Calculated properties

Compound	System	Method	Remark	²⁷Al CQ [MHz]	Asymmetry parameter of the electric-field-gradient (EFG) tensor	Integrated spin magnetization in the atom's Voronoi volume [electrons]	net s-electron spin within the atom's projector augmented-wave sphere [electrons]	Spin-up minus spin-down p occupation in the atom's PAW sphere [electrons]	Atomic d spin population ρd (PAW sphere) [electrons]
corundum (aluminum oxide)	O vacancy, charge -1, spin 1/2, about C1 symmetry, nucleus: Al with 5 O at 1.83 to 2.05 Å, 3.61 Å from the atom with the most spin	DFT-HSE06	this charge is never the stable one	-9.19	0.45	0.210	0.055	0.051	0.015